{"compound": "amorphous SiO2 with 4.1 Si-CH3 per nm²", "system": "C atom (in a molecule with no bond to the surface; bonded to 3 H and C; one of 4 alike) of intact adsorbed Si(OEt)4, coverage 0.69 per nm²", "method": "PBEsol ΔSCF on r2SCAN+rVV10 geometries", "remark": "its lab check passed, but had no case like this; one small patch, and a learned potential made the glass", "carbon 1s ionisation energy referred to the adsorbate-free surface's vacuum level after calibration against a single measured line [eV]": 289.27}